{"compound": "monoclinic ZrTe₅ (zirconium pentatelluride)", "space_group": "Cm, monoclinic", "method": "r2SCAN+rVV10", "hole DOS effective mass [m0]": 1.8, "NV (300 K) [per cm³]": 6e+19, "energy offset between the first and second valence bands [eV]": 0.21}
{"compound": "RbHg3Br7", "space_group": "C2/m", "method": "r2SCAN+rVV10", "hole DOS effective mass [m0]": 4.2, "NV (300 K) [per cm³]": 2.1e+20, "energy offset between the first and second valence bands [eV]": 0.06}
{"compound": "C6H8Ag2N4O6S", "space_group": "P-1", "method": "r2SCAN+rVV10", "hole DOS effective mass [m0]": 9.2, "NV (300 K) [per cm³]": 7e+20, "energy offset between the first and second valence bands [eV]": 0.05}
{"compound": "monoclinic Sn₃S₂Br₂", "space_group": "C2/m, monoclinic", "method": "r2SCAN+rVV10", "hole DOS effective mass [m0]": 0.82, "NV (300 K) [per cm³]": 1.9e+19, "energy offset between the first and second valence bands [eV]": 0.59}